Relaxed structures from a DFT study of an ordered monolayer of the phosphonic acid C7H9O3P (R-PO(OH)2 → RPO3H* + ½ H2, R = benzyl) on bare RuAl(110)

They can include metastable forms, forms that only their symmetry keeps from distorting, and reference structures, such as a clean host or a free molecule. Many lattices were held, and may come from another functional. Learned potentials proposed many of the starting structures, and made any amorphous part.

A slab (16 Al, 14 C, 16 H, 6 O, 2 P and 16 Ru atoms), relaxed in rev-vdW-DF2 with the first 16 atoms held:
70
Lattice="-8.9303 4.2098 0 -2.9768 -4.2098 0 0 0 36" pbc="T T F"
Ru -5.954 -2.105 1
Ru -2.977 -2.105 1
Al -10.419 0 1
Al -7.442 0 1
Al -4.465 0 1
Al -1.488 0 1
Ru -8.93 2.105 1
Ru -5.954 2.105 1
Al -4.465 -2.105 3.105
Al -1.488 -2.105 3.105
Ru -8.93 0 3.105
Ru -5.954 0 3.105
Ru -2.977 0 3.105
Ru 0 0 3.105
Al -7.442 2.105 3.105
Al -4.465 2.105 3.105
Al -7.476 -0.061 5.096
Ru -5.963 -2.117 5.206
Ru -2.964 -2.113 5.205
Al -10.443 -0.004 5.232
Al -4.409 -0.028 5.175
Al -1.48 -0.009 5.249
Ru -8.895 2.095 5.247
Ru -5.987 2.046 5.327
Ru -6.013 0.128 7.131
Ru -8.797 0.131 7.2
Al -4.501 -2.049 7.256
Al -10.394 2.107 7.314
Ru -3.026 -4.132 7.415
Al -7.354 -2.096 7.395
Ru -2.997 -0.017 7.396
Al -7.444 2.309 7.721
O -7.537 -1.415 9.122
O -3.328 -3.958 9.636
O -2.964 0.047 9.638
O -6.988 2.104 9.565
H -2.279 -2.515 10.102
P -5.596 2.33 10.178
O -1.474 -1.943 10.274
P -1.615 -0.345 10.272
H -4.26 0.591 10.4
O -5.068 1.014 10.87
H -9.308 0.195 11.026
C -8.615 -0.569 11.423
H -7.604 -0.126 11.395
H -4.815 -2.936 11.983
C -1.578 0.2 12.002
H -0.517 0.146 12.296
H -8.004 2.594 12.353
C -8.969 -0.989 12.825
C -2.431 -0.543 13
H -10.151 1.872 12.983
C -7.262 2.72 13.148
H -3.835 1.076 13.257
C -2.079 -1.831 13.432
H -7.021 -0.48 13.595
C -3.548 0.073 13.577
C -8.014 -0.866 13.842
C -2.814 -2.477 14.428
C -7.573 2.375 14.465
C -4.291 -0.575 14.567
H -8.567 1.993 14.708
H -2.519 -3.478 14.754
C -3.926 -1.852 14.998
H -5.146 -0.061 15.014
C -8.321 -1.214 15.158
C -6.617 2.516 15.475
H -4.505 -2.362 15.772
H -7.562 -1.109 15.938
H -6.865 2.249 16.505

A slab (16 Al, 14 C, 16 H, 6 O, 2 P and 16 Ru atoms), relaxed in rev-vdW-DF2 with the first 16 atoms held:
70
Lattice="-5.9535 4.2098 0 -5.9535 -4.2098 0 0 0 36" pbc="T T F"
Ru -5.954 -2.105 1
Ru -2.977 -2.105 1
Al -10.419 0 1
Al -7.442 0 1
Al -4.465 0 1
Al -1.488 0 1
Ru -5.954 2.105 1
Ru -2.977 2.105 1
Al -7.442 -2.105 3.105
Al -4.465 -2.105 3.105
Ru -8.93 0 3.105
Ru -5.954 0 3.105
Ru -2.977 0 3.105
Ru 0 0 3.105
Al -7.442 2.105 3.105
Al -4.465 2.105 3.105
Ru -8.91 -2.115 5.214
Ru -5.966 -2.108 5.233
Al -10.425 -0.004 5.18
Al -7.452 -0.009 5.196
Al -4.459 -0.008 5.194
Al -1.487 0.001 5.243
Ru -8.916 2.099 5.22
Ru -5.97 2.111 5.221
Al -4.463 -2.068 7.29
Ru -8.971 -0.003 7.289
Ru -5.98 -0.015 7.265
Al -4.451 2.093 7.25
Al -7.448 -2.097 7.442
Ru -11.869 0.02 7.356
Ru -2.987 -0.004 7.363
Al -7.428 2.142 7.368
O -6.931 1.474 9.088
O -7.409 -2.085 9.49
O -8.864 -0.126 9.65
O -2.745 0.01 9.581
O -0.117 -0.026 9.556
H -8.368 -1.047 9.685
H -2.875 -0.966 10.087
P -1.361 0.681 10.056
P -7.891 1.017 10.219
O -8.769 2.12 10.769
H -4.738 1.859 10.864
H -6.139 -0.377 10.951
H -4.904 -2.687 11.461
C -6.865 0.256 11.489
C -1.541 0.597 11.858
C -5.069 1.986 11.901
H -1.411 -0.483 12.069
H -7.493 -0.415 12.093
H -2.604 0.817 12.06
C -5.307 -2.445 12.448
H -9.536 -0.736 12.359
C -6.172 1.259 12.371
C -4.419 2.888 12.743
C -6.612 -2.815 12.783
H -3.485 -1.499 13.086
C -4.501 -1.778 13.373
C -6.623 1.472 13.679
H -7.489 0.911 14.046
C -7.102 -2.5 14.06
C -4.853 3.073 14.058
H -2.172 1.429 14.327
C -5.965 2.369 14.522
C -4.987 -1.482 14.648
H -10.302 -0.414 14.704
C -6.292 -1.845 14.989
H -4.356 -0.955 15.369
H -6.324 2.522 15.543
H -6.687 -1.609 15.981

A slab (16 Al, 14 C, 16 H, 6 O, 2 P and 16 Ru atoms), relaxed in rev-vdW-DF2 with the first 16 atoms held:
70
Lattice="-8.9303 4.2098 0 -2.9768 -4.2098 0 0 0 36" pbc="T T F"
Ru -5.954 -2.105 1
Ru -2.977 -2.105 1
Al -10.419 0 1
Al -7.442 0 1
Al -4.465 0 1
Al -1.488 0 1
Ru -8.93 2.105 1
Ru -5.954 2.105 1
Al -4.465 -2.105 3.105
Al -1.488 -2.105 3.105
Ru -8.93 0 3.105
Ru -5.954 0 3.105
Ru -2.977 0 3.105
Ru 0 0 3.105
Al -7.442 2.105 3.105
Al -4.465 2.105 3.105
Al -4.405 -0.038 5.142
Ru -5.982 -2.106 5.232
Ru -2.971 -2.118 5.189
Al -10.424 0 5.198
Al -7.494 -0.035 5.17
Al -1.5 -0.002 5.235
Ru -8.901 2.113 5.231
Ru -5.964 2.05 5.325
Ru -5.882 0.161 7.14
Ru -2.94 -4.141 7.335
Al -4.478 -2.116 7.262
Al -1.473 -2.024 7.266
Ru -8.971 -0.018 7.277
Ru -3.049 -0.013 7.382
Al -7.33 -1.952 7.58
Al -7.539 2.056 7.61
O -7.073 -1.813 9.541
O -7.634 2.153 9.523
O -3.145 0.003 9.557
O -11.597 0.335 9.572
O -9.09 -0.058 9.696
H -8.328 -0.715 9.817
H -3.882 -2.87 9.969
O -4.633 -2.199 10.088
P -7.57 3.567 10.095
P -3.111 1.377 10.196
H -5.74 0.569 10.704
H -1.148 -1.474 10.787
H -7.897 0.099 11.789
C -5.809 0.612 11.795
C -1.138 -1.407 11.879
C -7.602 3.538 11.896
H -3.212 -1.979 12.018
C -3.36 1.335 11.982
H -10.247 0.33 12.218
H -6.822 2.825 12.215
H -6.044 -1.869 12.331
C -7.032 0.328 12.413
H -2.579 0.649 12.353
C -2.315 -1.705 12.58
C -4.696 0.964 12.566
C -8.916 3.201 12.567
C -7.158 0.36 13.799
C -2.354 -1.621 13.97
C -4.833 1.001 13.966
C -8.971 3.294 13.968
H -8.119 0.138 14.27
H -3.277 -1.854 14.507
H -8.076 3.609 14.515
C -6.046 0.694 14.58
H -3.967 1.279 14.575
C -1.207 -1.222 14.666
H -6.13 0.73 15.669
H -1.225 -1.141 15.756

A slab (16 Al, 14 C, 16 H, 6 O, 2 P and 16 Ru atoms), relaxed in rev-vdW-DF2 with the first 16 atoms held:
70
Lattice="11.907 0 0 0 4.2098 0 0 0 36" pbc="T T F"
Al 1.488 0 1
Al 4.465 0 1
Al 7.442 0 1
Al 10.419 0 1
Ru 0 2.105 1
Ru 2.977 2.105 1
Ru 5.954 2.105 1
Ru 8.93 2.105 1
Ru 0 0 3.105
Ru 2.977 0 3.105
Ru 5.954 0 3.105
Ru 8.93 0 3.105
Al 1.488 2.105 3.105
Al 4.465 2.105 3.105
Al 7.442 2.105 3.105
Al 10.419 2.105 3.105
Al 1.466 0.001 5.207
Al 4.48 0.002 5.178
Al 7.42 0.001 5.207
Al 10.433 0.002 5.178
Ru 0.02 2.107 5.229
Ru 2.957 2.103 5.223
Ru 5.973 2.107 5.228
Ru 8.91 2.102 5.223
Ru 2.988 0.01 7.221
Ru 8.941 0.01 7.221
Al 4.477 2.105 7.283
Al 10.431 2.105 7.282
Ru 5.929 0.014 7.353
Ru 11.882 0.013 7.352
Al 1.494 2.104 7.491
Al 7.447 2.104 7.49
O 1.779 2.325 9.373
O 7.737 2.326 9.373
O 5.917 4.126 9.539
O 11.869 4.127 9.537
H 2.231 1.058 10.174
H 8.188 1.062 10.17
P 1.1 3.422 10.26
P 7.059 3.424 10.261
O 2.249 0.198 10.722
O 8.209 0.201 10.717
H 5.734 1.893 11.447
H 11.671 1.895 11.439
C 0.544 2.604 11.768
C 6.509 2.609 11.772
H 4.089 3.866 11.898
H 10.033 3.867 11.913
H 1.39 2 12.134
H 7.359 2.012 12.141
C 4.711 4.069 12.773
C 10.663 4.067 12.784
C 0.039 3.514 12.855
C 5.996 3.519 12.855
H 3.228 1.111 13.712
H 9.191 1.114 13.736
C 4.228 0.678 13.796
C 10.19 0.677 13.811
H 1.837 3.351 14.04
C 0.838 3.791 13.971
C 6.785 3.8 13.977
H 7.784 3.363 14.055
C 5.016 0.949 14.916
C 10.989 0.945 14.925
C 0.363 0.394 15.001
C 6.298 0.401 15.003
H 4.64 1.601 15.708
H 10.622 1.598 15.72
H 0.999 0.601 15.866
H 6.926 0.611 15.874

A slab (16 Al, 14 C, 16 H, 6 O, 2 P and 16 Ru atoms), relaxed in rev-vdW-DF2 with the first 16 atoms held:
70
Lattice="-8.9303 4.2098 0 -2.9768 -4.2098 0 0 0 36" pbc="T T F"
Ru -5.954 -2.105 1
Ru -2.977 -2.105 1
Al -10.419 0 1
Al -7.442 0 1
Al -4.465 0 1
Al -1.488 0 1
Ru -8.93 2.105 1
Ru -5.954 2.105 1
Al -4.465 -2.105 3.105
Al -1.488 -2.105 3.105
Ru -8.93 0 3.105
Ru -5.954 0 3.105
Ru -2.977 0 3.105
Ru 0 0 3.105
Al -7.442 2.105 3.105
Al -4.465 2.105 3.105
Al -7.452 -0.008 5.133
Ru -2.998 -2.086 5.231
Al -10.446 0.003 5.19
Al -4.45 0.015 5.179
Al -1.479 -0.003 5.182
Ru -8.914 2.097 5.212
Ru -5.939 -2.095 5.272
Ru -5.958 2.104 5.287
Ru -8.91 0.004 7.21
Ru -6.014 -0.025 7.186
Ru -2.955 0.001 7.285
Al -10.419 2.043 7.272
Ru -8.973 4.141 7.288
Al -4.426 -2.064 7.5
Al -7.471 2.141 7.487
Al -4.432 2.078 7.492
O -3.809 -2.752 9.222
O -6.96 1.261 9.153
O -7.729 -1.724 9.337
O -2.916 0.006 9.524
H -9.143 3.076 9.504
P -1.566 0.431 10.125
P -5.805 1.668 10.112
H -4.235 0.161 10.258
O -0.591 -0.803 10.384
O -5.119 0.4 10.748
H -9.841 -0.64 11.005
H -2.288 -2.291 11.25
C -6.565 2.604 11.458
H -5.313 -2.11 11.551
H -6.996 -0.65 11.609
H -7.502 2.076 11.699
C -4.871 -3.102 11.76
H -2.702 0.496 12.197
C -2.457 -2.532 12.302
C -7.399 -0.901 12.593
C -3.714 -2.986 12.721
C -8.7 -1.406 12.693
H -9.382 2.204 12.876
C -10.347 1.826 13.22
H -5.589 -0.357 13.628
C -6.607 -0.741 13.73
C -6.233 2.491 13.958
C -3.907 -3.3 14.072
H -7.251 2.105 14.051
H -1.907 0.547 14.405
C -10.545 1.512 14.566
C -2.862 -3.159 14.989
C -7.117 -1.068 14.989
C -8.424 -1.547 15.1
H -9.725 1.621 15.281
H -6.497 -0.944 15.88
H -3.027 -3.416 16.038
H -5.859 2.412 16.081

A slab (20 Al, 14 C, 16 H, 6 O, 2 P and 20 Ru atoms), relaxed in rev-vdW-DF2 with the first 20 atoms held:
78
Lattice="-8.9303 8.4196 0 -2.9768 -4.2098 0 0 0 36" pbc="T T F"
Ru -2.977 -2.105 1
Al -4.465 0 1
Al -1.488 0 1
Ru -8.93 2.105 1
Ru -5.954 2.105 1
Ru -2.977 2.105 1
Al -10.419 4.21 1
Al -7.442 4.21 1
Al -4.465 4.21 1
Ru -8.93 6.315 1
Al -4.465 -2.105 3.105
Al -1.488 -2.105 3.105
Ru -5.954 0 3.105
Ru -2.977 0 3.105
Ru 0 0 3.105
Al -7.442 2.105 3.105
Al -4.465 2.105 3.105
Ru -8.93 4.21 3.105
Ru -5.954 4.21 3.105
Al -7.442 6.315 3.105
Ru -2.981 -2.106 5.208
Al -7.431 0.002 5.208
Al -1.514 0.007 5.218
Ru -8.929 2.118 5.232
Ru -5.96 2.092 5.21
Ru -2.991 2.108 5.209
Al -10.416 4.226 5.155
Al -7.425 4.211 5.181
Al -4.474 -0.005 5.253
Ru -8.913 6.327 5.258
Ru -11.842 4.205 7.232
Ru -8.946 4.163 7.226
Al -4.457 -2.127 7.272
Al -1.531 -2.036 7.304
Al -4.493 2.121 7.289
Ru -5.949 4.219 7.281
Ru -5.954 -0.02 7.442
Ru -2.993 0.03 7.391
Al -7.418 2.101 7.357
Al -7.41 6.257 7.461
O -10.155 5.623 9.021
O -8.01 6.947 9.162
O -3.027 0.027 9.639
O -5.637 -0.201 9.654
P -9.17 6.33 9.988
H -3.758 2.611 10.117
O -4.557 2.014 10.22
P -4.377 0.424 10.27
H -1.782 -0.543 10.357
H -5.902 4.97 10.372
H -8.262 4.234 10.492
O -0.981 -0.998 10.831
C -8.519 5.098 11.132
C -6.033 5.458 11.346
H -6.911 1.674 11.558
H -9.344 4.788 11.795
C -7.317 5.589 11.895
H -4.039 -1.111 12.048
C -4.381 -0.061 12.019
C -7.897 1.75 12.024
H -5.443 -0.07 12.315
C -3.585 0.799 12.969
H -1.889 -0.534 13.063
H -5.092 2.345 13.077
C -7.465 6.216 13.139
C -8.052 2.37 13.267
C -2.326 0.396 13.433
C -4.122 2.005 13.447
H -8.465 6.32 13.572
C -9.327 2.493 13.825
H -7.186 2.771 13.798
C -1.626 1.174 14.36
C -3.431 2.774 14.384
H -3.621 -3.365 14.709
H -6.847 -0.501 14.746
C -5.156 -1.849 14.846
H -9.454 2.975 14.798
H -4.609 -1.242 15.571

A slab (20 Al, 14 C, 16 H, 6 O, 2 P and 20 Ru atoms), relaxed in rev-vdW-DF2 with the first 20 atoms held:
78
Lattice="-8.9303 8.4196 0 -2.9768 -4.2098 0 0 0 36" pbc="T T F"
Ru -2.977 -2.105 1
Al -4.465 0 1
Al -1.488 0 1
Ru -8.93 2.105 1
Ru -5.954 2.105 1
Ru -2.977 2.105 1
Al -10.419 4.21 1
Al -7.442 4.21 1
Al -4.465 4.21 1
Ru -8.93 6.315 1
Al -4.465 -2.105 3.105
Al -1.488 -2.105 3.105
Ru -5.954 0 3.105
Ru -2.977 0 3.105
Ru 0 0 3.105
Al -7.442 2.105 3.105
Al -4.465 2.105 3.105
Ru -8.93 4.21 3.105
Ru -5.954 4.21 3.105
Al -7.442 6.315 3.105
Ru -2.98 -2.097 5.206
Al -7.404 -0.013 5.178
Al -4.463 0.003 5.246
Al -1.504 -0.005 5.208
Ru -5.97 2.1 5.22
Ru -2.964 2.1 5.207
Al -10.432 4.21 5.161
Al -7.448 4.194 5.15
Ru -8.914 6.308 5.23
Ru -8.935 2.087 5.305
Ru -5.937 4.236 7.185
Ru -8.947 4.265 7.203
Al -4.461 -2.131 7.337
Al -1.504 -2.062 7.315
Al -4.467 2.101 7.266
Ru -11.88 4.22 7.253
Ru -5.974 -0.009 7.37
Ru -2.993 0.002 7.398
Al -7.382 2.159 7.499
Al -7.473 6.331 7.559
O -7.693 2.56 9.336
O -7.213 6.176 9.423
O -5.898 -0.052 9.63
O -3.293 0.09 9.657
O -4.419 -2.155 9.804
H -2.23 1.433 9.922
H -10.107 4.391 10.008
H -7.467 0.13 10.097
P -8.823 1.861 10.114
P -4.566 -0.588 10.173
O -5.468 4.536 10.287
H -1.523 -1.623 10.413
C -9.82 4.811 10.979
C -10.03 6.174 11.208
H -5.779 1.838 11.352
C -8.987 2.516 11.786
C -4.577 -0.599 11.981
C -9.239 4.001 11.962
H -6.846 6.146 12.226
H -3.74 -1.255 12.277
H -5.509 -1.124 12.269
C -5.205 1.858 12.285
H -8.075 2.22 12.334
C -9.687 6.746 12.434
H -0.902 -0.602 12.601
C -4.488 0.726 12.7
H -5.748 3.895 12.705
C -5.18 3.029 13.049
C -8.899 4.586 13.194
C -9.128 5.943 13.434
C -3.716 0.811 13.87
H -8.443 3.967 13.974
H -3.142 -0.062 14.194
C -4.427 3.096 14.223
H -8.848 6.379 14.397
C -3.682 1.985 14.624
H -4.404 4.017 14.81
H -3.073 2.031 15.53

A slab (20 Al, 14 C, 16 H, 6 O, 2 P and 20 Ru atoms), relaxed in rev-vdW-DF2 with the first 20 atoms held:
78
Lattice="-8.9303 8.4196 0 -2.9768 -4.2098 0 0 0 36" pbc="T T F"
Ru -2.977 -2.105 1
Al -4.465 0 1
Al -1.488 0 1
Ru -8.93 2.105 1
Ru -5.954 2.105 1
Ru -2.977 2.105 1
Al -10.419 4.21 1
Al -7.442 4.21 1
Al -4.465 4.21 1
Ru -8.93 6.315 1
Al -4.465 -2.105 3.105
Al -1.488 -2.105 3.105
Ru -5.954 0 3.105
Ru -2.977 0 3.105
Ru 0 0 3.105
Al -7.442 2.105 3.105
Al -4.465 2.105 3.105
Ru -8.93 4.21 3.105
Ru -5.954 4.21 3.105
Al -7.442 6.315 3.105
Al -10.426 4.193 5.147
Ru -2.956 -2.111 5.231
Al -7.442 0.002 5.245
Al -4.48 -0.006 5.207
Al -1.502 0.003 5.162
Ru -8.949 2.101 5.221
Ru -5.942 2.098 5.206
Ru -2.981 2.113 5.205
Al -7.404 4.197 5.179
Ru -8.937 6.298 5.308
Ru -2.987 -4.154 7.203
Ru -8.921 4.234 7.184
Al -4.483 -2.072 7.313
Ru -2.955 0.001 7.255
Al -7.442 2.1 7.267
Al -4.46 2.077 7.337
Ru -5.968 -0.001 7.393
Ru -5.974 4.197 7.37
Al -7.382 6.362 7.501
Al -1.515 -2.088 7.581
O -7.666 6.756 9.34
O -10.159 6.165 9.44
O -5.891 4.155 9.629
O -6.262 0.092 9.652
O -4.411 2.055 9.789
H -5.196 1.432 9.915
H -1.171 0.176 10.012
H -7.444 4.336 10.126
P -8.793 6.069 10.134
P -4.557 3.62 10.169
O -8.416 4.54 10.341
H -4.499 -1.625 10.396
C -0.877 0.608 10.976
C -4.066 -2.238 11.193
H -8.746 1.836 11.388
C -8.95 6.747 11.797
C -0.281 -0.189 11.961
C -4.568 3.6 11.977
H -9.777 6.164 12.249
C -8.156 1.847 12.31
H -3.743 2.929 12.27
H -5.509 3.088 12.26
H -8.031 6.463 12.34
C -3.71 -1.65 12.407
H -3.856 -0.577 12.563
C -7.437 0.709 12.704
H -8.684 3.883 12.757
C -8.115 3.012 13.084
C -2.908 -3.8 13.183
C -3.139 -2.441 13.41
C -6.643 0.782 13.859
H -11.372 4.011 13.965
H -6.067 -0.096 14.166
C -7.339 3.067 14.243
H -2.85 -1.993 14.365
C -6.591 1.95 14.622
H -7.3 3.984 14.837
H -5.962 1.987 15.516

A slab (20 Al, 14 C, 16 H, 6 O, 2 P and 20 Ru atoms), relaxed in rev-vdW-DF2 with the first 20 atoms held:
78
Lattice="-8.9303 8.4196 0 -2.9768 -4.2098 0 0 0 36" pbc="T T F"
Ru -2.977 -2.105 1
Al -4.465 0 1
Al -1.488 0 1
Ru -8.93 2.105 1
Ru -5.954 2.105 1
Ru -2.977 2.105 1
Al -10.419 4.21 1
Al -7.442 4.21 1
Al -4.465 4.21 1
Ru -8.93 6.315 1
Al -4.465 -2.105 3.105
Al -1.488 -2.105 3.105
Ru -5.954 0 3.105
Ru -2.977 0 3.105
Ru 0 0 3.105
Al -7.442 2.105 3.105
Al -4.465 2.105 3.105
Ru -8.93 4.21 3.105
Ru -5.954 4.21 3.105
Al -7.442 6.315 3.105
Al -10.427 4.192 5.147
Ru -2.957 -2.111 5.23
Al -7.442 0.001 5.246
Al -4.48 -0.006 5.207
Al -1.501 0.002 5.163
Ru -8.948 2.101 5.221
Ru -5.942 2.097 5.207
Ru -2.981 2.113 5.205
Al -7.404 4.197 5.178
Ru -8.937 6.296 5.306
Ru -2.986 -4.152 7.204
Ru -8.921 4.234 7.182
Al -4.482 -2.07 7.315
Ru -2.954 0.003 7.256
Al -7.444 2.099 7.267
Al -4.46 2.077 7.338
Ru -5.97 0 7.395
Ru -5.975 4.197 7.371
Al -7.383 6.364 7.499
Al -1.514 -2.085 7.577
O -7.669 6.757 9.338
O -10.161 6.154 9.434
O -5.893 4.157 9.63
O -6.265 0.088 9.657
O -4.416 2.054 9.796
H -5.201 1.431 9.92
H -1.199 0.168 10.007
H -7.438 4.342 10.126
P -8.796 6.069 10.132
P -4.561 3.619 10.174
O -8.41 4.544 10.345
H -4.535 -1.632 10.381
C -0.898 0.607 10.965
C -4.09 -2.238 11.176
H -8.733 1.847 11.369
C -8.958 6.753 11.792
C -0.289 -0.182 11.949
C -4.576 3.602 11.982
H -9.785 6.173 12.246
C -8.157 1.855 12.3
H -3.749 2.935 12.278
H -5.516 3.089 12.264
H -8.039 6.472 12.336
C -3.727 -1.643 12.385
H -3.878 -0.57 12.537
C -7.449 0.713 12.707
H -8.677 3.895 12.733
C -8.119 3.021 13.071
C -2.908 -3.784 13.164
C -3.143 -2.425 13.386
C -6.673 0.784 13.874
H -11.362 4.033 13.945
H -6.107 -0.096 14.192
C -7.36 3.074 14.242
H -2.848 -1.972 14.337
C -6.625 1.953 14.636
H -7.325 3.992 14.834
H -6.012 1.988 15.539

A slab (20 Al, 14 C, 16 H, 6 O, 2 P and 20 Ru atoms), relaxed in rev-vdW-DF2 with the first 20 atoms held:
78
Lattice="-8.9303 8.4196 0 -2.9768 -4.2098 0 0 0 36" pbc="T T F"
Ru -2.977 -2.105 1
Al -4.465 0 1
Al -1.488 0 1
Ru -8.93 2.105 1
Ru -5.954 2.105 1
Ru -2.977 2.105 1
Al -10.419 4.21 1
Al -7.442 4.21 1
Al -4.465 4.21 1
Ru -8.93 6.315 1
Al -4.465 -2.105 3.105
Al -1.488 -2.105 3.105
Ru -5.954 0 3.105
Ru -2.977 0 3.105
Ru 0 0 3.105
Al -7.442 2.105 3.105
Al -4.465 2.105 3.105
Ru -8.93 4.21 3.105
Ru -5.954 4.21 3.105
Al -7.442 6.315 3.105
Ru -2.967 -2.127 5.227
Al -7.443 0.004 5.191
Al -4.453 -0.024 5.214
Al -1.519 0.001 5.212
Ru -8.922 2.102 5.193
Ru -5.928 2.092 5.242
Ru -3.016 2.102 5.226
Al -10.396 4.208 5.206
Al -7.452 4.2 5.186
Ru -8.934 6.337 5.227
Ru -2.967 -4.163 7.299
Al -4.518 -2.121 7.261
Ru -5.956 0.044 7.301
Al -7.465 2.121 7.32
Ru -8.931 4.176 7.319
Ru -5.975 4.23 7.258
Al -7.416 6.324 7.275
Ru -3.009 -0.047 7.368
Al -10.352 6.371 7.382
Al -4.448 2.165 7.527
O -9.627 5.586 9.027
O -2.93 -4.026 9.47
O -5.845 0.084 9.624
O -4.36 2.087 9.568
O -3.249 -0.233 9.681
H -6.192 -0.829 9.866
P -4.406 0.654 10.13
H -7.272 3.634 10.122
P -10.633 5.038 10.102
H -2.517 -1.4 10.537
H -9.629 2.966 10.541
O -2.084 -2.169 11.044
C -7.273 4.131 11.1
H -5.136 4.4 11.109
C -9.785 3.859 11.172
C -6.068 4.563 11.658
H -1.824 0.335 11.841
C -8.488 4.338 11.771
C -4.595 0.67 11.922
H -10.515 3.573 11.949
H -5.574 1.144 12.111
H -4.69 -0.393 12.219
C -2.162 1.026 12.618
C -3.523 1.346 12.746
C -6.058 5.203 12.9
C -8.469 4.99 13.012
H -8.093 1.337 13.337
H -3.142 -2.863 13.36
C -4.199 -2.618 13.485
H -9.41 5.162 13.544
C -7.263 5.415 13.576
C -3.91 2.266 13.732
H -4.965 2.538 13.827
C -4.597 -1.724 14.481
H -7.266 5.919 14.546
C -5.946 -1.379 14.595
H -3.857 -1.28 15.15
H -6.268 -0.667 15.359
